Computed values

* TiGeSi2O8 in Pm: PBEsol calculated E_g^dir 1.349 eV